First-principles data

crystal  space group  system  functional  remark  result
YPd4Sb2  P42/mnm  (001) surface, 10.8 Å film  rMS-RPBEl  -  calculated band gap 0.0 eV
In2PbF4  -  neutral Pb vacancy in a sheet, 28-atom cell  vdW-DF2  doubtful  net spin moment of the cell 0.349 μB; largest spin moment on one atom 0.088 μB
GdSbO4  P2/c  -  SevenNet-0 (machine-learned potential)  -  shear modulus (Hill average) 60.30 GPa; Young's modulus (Hill average) 152.8 GPa; Poisson's ratio (Hill average) 0.267; longitudinal speed of sound in a polycrystal 5.177 km/s; transverse speed of sound in a polycrystal 2.917 km/s; elastic Debye temperature 406.8 K
trigonal PdLiKCl6  P312  -  LDA  doubtful  mean electron mass 5.74 electron masses
tetragonal Ru3Hf5  P4/mmm  Ru-site Ir (IrRu) (site 1 of 2), 1 of 12 replaced  MS-PBEl  -  density of states within about 0.4 eV of the Fermi level 0.694 states/eV per atom
hexagonal RhLa2As2  P6_3/mmc  -  r2SCAN+rVV10  -  volume 25 Å³ per atom
(101)-oriented tetragonal SnV2 surface  I4/mmm  t_film = 12.1 Å  HSE12  -  work function 3.4 eV
Pd8Si2P  P-1  neutral Pd-on-Si antisite, 33-atom cell, from the pure elements  r2SCAN+SOC  doubtful: it includes the strain energy of another functional's geometry  defect formation energy 2.9 eV